When KMnSe2 (space group I-4m2) is calculated with PET-OMat-S (machine-learned potential), the ΔHf is -0.71 eV per atom.

When In5SnBi3Te (space group P1) is calculated with HSE06, the ΔHf is -0.12 eV per atom.

When Nb2Ag (space group I4/mmm) is calculated with HSE06, the ΔHf is 0.14 eV per atom.

We ran MS0 on CaLa2Se3 (space group P-3m1) and found that its ΔHf is -2.09 eV per atom.

We ran r²SCAN+D3(BJ) on Zr4S5Te3 (space group P3m1) and found that its ΔHf is -1.55 eV per atom.

We ran r2SCAN on YPd6Ga (space group P4/mmm) and found that its ΔHf is -0.68 eV per atom.

We ran PBEsol on TiRh2Li (space group P4/mmm) and found that its ΔHf is -0.60 eV per atom.

When Ni5ZnAl2 (space group Cmmm) is calculated with r2SCAN, the ΔHf is -0.46 eV per atom.

When Sc2SiS (space group R-3m) is calculated with BEEF-vdW, the ΔHf is -1.28 eV per atom.

We ran PBEsol on Ba2SrRuS6 (space group R-3) (remark: not the ground state) and found that its ΔHf is -1.17 eV per atom.

When Ba5Mg (space group P4/mmm) is calculated with PBEsol, the ΔHf is -0.01 eV per atom.

When MgTiCu4 (space group Cmmm) is calculated with PBEsol, the ΔHf is -0.09 eV per atom.

When Hf2PdAl3 (space group R-3m) is calculated with LDA, the ΔHf is -0.65 eV per atom.

We ran r²SCAN+D3(BJ)-ATM on Li2SiSe3 (space group Cc) (remark: doubtful: it includes the strain energy of another functional's geometry) and found that its ΔHf is -1.01 eV per atom.

When LaTiZnGe2 (space group I-4m2) is calculated with HSE06 (remark: doubtful: it includes the strain energy of another functional's geometry), the ΔHf is -0.67 eV per atom.

When Ga4Al3NP6 (space group R3m) is calculated with r²SCAN+rVV10, the ΔHf is -0.55 eV per atom.

When Mn3Pd2PtNi6 (space group C2/m) is calculated with r2SCAN, the ΔHf is -0.27 eV per atom.

When CsRbV2As4 (space group F-43m) is calculated with LDA (remark: doubtful: it includes the strain energy of another functional's geometry), the ΔHf is -0.17 eV per atom.

We ran MACE-MPA-0 (machine-learned potential) on ScAgSn (space group P-6m2) and found that its ΔHf is -0.42 eV per atom.

When La7Zn (space group Fm-3m) is calculated with SevenNet-0 (machine-learned potential), the ΔHf is 0.00 eV per atom.

We ran PBEsol on Cu2NiO2 (space group P-3m1) and found that its ΔHf is -0.40 eV per atom.

We ran LDA on ZrAuAg2 (space group I4/mmm) (remark: doubtful: it includes the strain energy of another functional's geometry) and found that its ΔHf is -0.22 eV per atom.

When Ga2B2AsPSb2 (space group C2) is calculated with LDA, the ΔHf is 0.06 eV per atom.

When KRbNa2S2 (space group P4mm) is calculated with PBEsol, the ΔHf is -1.09 eV per atom.

When Li2InBS4 (space group I-4) is calculated with HSE06, the ΔHf is -0.96 eV per atom.

We ran r2SCAN on SnHfO3 (space group R3m) (initial space group R3c) and found that its ΔHf is -2.70 eV per atom.

We ran PBEsol on W3NbSi2C6 (space group P3m1) and found that its ΔHf is 0.32 eV per atom.

We ran PBEsol on PbZn4Te5 (space group Imm2) and found that its ΔHf is -0.31 eV per atom.

When Ge3Si11 (space group R3m) is calculated with AM05 (remark: doubtful: it includes the strain energy of another functional's geometry), the ΔHf is 0.02 eV per atom.

We ran PBEsol on Mg4SnTe5 (space group Immm) and found that its ΔHf is -0.71 eV per atom.

When FeCo2PtN (space group P4/mmm) is calculated with HSE06, the ΔHf is -0.28 eV per atom.

When Hf4InPC2 (space group P-6m2) is calculated with AM05, the ΔHf is -0.96 eV per atom.